DFT results

- BePd6Ho2(311) surface (Fm-3m, no. 225): r2SCAN specific surface energy 1.7 J/m^2